At the a test of r²SCAN+U's magnetic order (no splitting calculated) level, rhombohedral VLiF₃ (R3c, #161) (remark: not an altermagnet) shows an average altermagnetic spin splitting (HSE06) of 0.000 eV.